Computed values

Crystal	System	lab value	Functional	Remark	Theoretical min. direct gap [eV]
CuAu-type CuInS₂	ε_biax = -0.8% in the (001) plane	unstrained CuInS2 (chalcopyrite, I-42d): band gap 1.53 eV (300 K)	PBEsol	doubtful: the gap is so narrow that the bands may be crossed or inverted	0.018